Calculations on the etch step (*CH2)2(*O)SiF + HF(g) → (*CH2)2SiF2 + *OH (HF breaking the Si-O back bond; CH2 in place of two of the site's O neighbours) on (101)-oriented α-cristobalite SiO2 with 4.9 single surface silanol groups per square nanometer (1.63 nm² surface cell) with HSE06-D3(BJ)//r²SCAN+rVV10 with a ωB97M-V cluster correction (remark: r2SCAN+rVV10 missed its lab check on barriers) yield an energy barrier from the adsorbed reactants to the transition state of 1.85 eV, a relative TS energy (separated reactants = 0) of 1.22 eV and a backward activation energy Ea,b of 1.33 eV.